Simulation summary

Within HSE06, the barium indium oxide BaIn2O4 (space group No. 14) is found to have an ε∞ of 4.10, a refractive index of 2.03, a refractive index anisotropy (Δn) of 0.019, a reflectivity below the band gap of 0.115 and an optical polarizability of 12.6 Å³ per formula unit.